DFT results

Formula; Symmetry; expt.; Functional; Result
Fr2LiLuCl6; Fm-3m; -; r2SCAN+rVV10 shifted to the HSE06 gap; "long-wavelength index of refraction 1.75; optical permittivity ε_opt 3.07; RI at 589 nm 1.78; constringence 48; direct absorption edge (α = 1 μm⁻¹) 6.83 eV; theoretical offset of the absorption onset above the band gap 0.07 eV"
RbPt2O3; R-3m; -; r2SCAN shifted to the HSE06 gap; "long-wavelength index of refraction 2.27; optical permittivity ε_opt 5.13; RI at 589 nm 2.41; long-wavelength refractive-index anisotropy 0.435; refractive-index anisotropy at 589 nm 0.568; direct absorption edge (α = 1 μm⁻¹) 2.51 eV"
RhP3O9; Cc; -; r2SCAN shifted to the HSE06 gap; "long-wavelength index of refraction 1.74; optical permittivity ε_opt 3.02; RI at 589 nm 1.76; long-wavelength refractive-index anisotropy 0.052; refractive-index anisotropy at 589 nm 0.062; constringence 37"
Mg8ZnN6; P6_3/mcm; -; r2SCAN shifted to the HSE06 gap; "long-wavelength index of refraction 2.18; optical permittivity ε_opt 4.74; RI at 589 nm 2.33; long-wavelength refractive-index anisotropy 0.102; refractive-index anisotropy at 589 nm 0.048; direct absorption edge (α = 1 μm⁻¹) 2.22 eV"
CaIr2P2; P3_221; -; r2SCAN shifted to the HSE06 gap; "long-wavelength index of refraction 5.05; optical permittivity ε_opt 25.5; RI at 589 nm 4.00; long-wavelength refractive-index anisotropy 0.467; refractive-index anisotropy at 589 nm 0.539; direct absorption edge (α = 1 μm⁻¹) 0.72 eV"
Ba2OF2; Ibam; -; r2SCAN shifted to the HSE06 gap; "long-wavelength index of refraction 1.62; optical permittivity ε_opt 2.62; RI at 589 nm 1.64; long-wavelength refractive-index anisotropy 0.037; refractive-index anisotropy at 589 nm 0.039; constringence 41"
K2HfS3; Cmcm; -; r2SCAN+rVV10 shifted to the HSE06 gap; "long-wavelength index of refraction 2.08; optical permittivity ε_opt 4.33; RI at 589 nm 2.20; long-wavelength refractive-index anisotropy 0.135; refractive-index anisotropy at 589 nm 0.226; direct absorption edge (α = 1 μm⁻¹) 2.80 eV"
CsHPO3F; P-1; -; r2SCAN shifted to the HSE06 gap; "long-wavelength index of refraction 1.51; optical permittivity ε_opt 2.28; RI at 589 nm 1.52; long-wavelength refractive-index anisotropy 0.076; refractive-index anisotropy at 589 nm 0.079; constringence 82"
VF3; I4_1/a; VF3 (R-3c): refractive index = 1.544 (at 589 nm, greatest principal value); r2SCAN+U shifted to the HSE06 gap; "long-wavelength index of refraction 1.47; optical permittivity ε_opt 2.16; RI at 589 nm 1.50; constringence 15; direct absorption edge (α = 1 μm⁻¹) 3.31 eV; theoretical offset of the absorption onset above the band gap 0.31 eV"
NdPmO2S; P3m1; -; r2SCAN shifted to the HSE06 gap; "long-wavelength index of refraction 2.18; optical permittivity ε_opt 4.75; RI at 589 nm 2.24; long-wavelength refractive-index anisotropy 0.002; refractive-index anisotropy at 589 nm 0.001; constringence 27"
Y(SeH)Se; Pmn21; -; r2SCAN+rVV10 shifted to the HSE06 gap; "long-wavelength index of refraction 2.30; optical permittivity ε_opt 5.30; RI at 589 nm 2.45; long-wavelength refractive-index anisotropy 0.190; refractive-index anisotropy at 589 nm 0.272; direct absorption edge (α = 1 μm⁻¹) 3.19 eV"
Cs2ReO3Cl3; Pnma; -; r2SCAN+rVV10 shifted to the HSE06 gap; "long-wavelength index of refraction 1.86; optical permittivity ε_opt 3.46; RI at 589 nm 1.91; long-wavelength refractive-index anisotropy 0.131; refractive-index anisotropy at 589 nm 0.158; constringence 21"